First-principles data

formula; symmetry; case; method; remark; result
Ni2Ge; P6_3/mmc, no. 194; Bi atom occupying a Ge lattice site (BiGe), site fraction 1/12; DFT-HSE06; -; substitution energy 1.94 eV
CoNiZn2; Fm-3m, no. 225; (110) face, 4.0 Å slab; PBEsol+DMFT; -; "largest lasting moment of a d shell in the paramagnet 0.903 μB; largest instantaneous moment of a d shell 1.503 μB; mass enhancement of the quasiparticles 2.899"
BaPd2Al; Pmmn, no. 59; (010) face, 10.4 Å slab; DFT-r2SCAN; -; "mean distance to the nearest neighbour 2.743 Å; distance between the film's outermost nuclei 9.483 Å; shortest distance between two atoms 2.530 Å"
Ag8Zn2Ga; -; (001)-cut slab, ~12 Å thick, indexed on the ordered crystal's axes, outermost Ag replaced by Au; OFR2; -; work function 4.43 eV
ordered Hf0.25Ti2.75N4; Pm, no. 6; -; DFT-HSE06; -; "density 5.516 g/cm³; mean distance to the nearest neighbour 1.979 Å; lattice constant a 9.265 Å; lattice constant b 3.010 Å; lattice constant c 10.03 Å; β of the conventional cell 90.70 °"
YB6; Pm-3m, no. 221; Se atom occupying a B lattice site (SeB), site fraction 1/24; DFT-HSE06; doubtful; substitution energy 4.07 eV
Ni3In; P6_3/mmc, no. 194; Zr atom occupying an In lattice site (ZrIn), site fraction 1/6; DFT-HSE06; doubtful; net spin moment of the cell 8.297 μB
TiNi2Al5; I4/mmm; (100) surface, 7.8 Å film; DFT-r2SCAN; -; work function 4.55 eV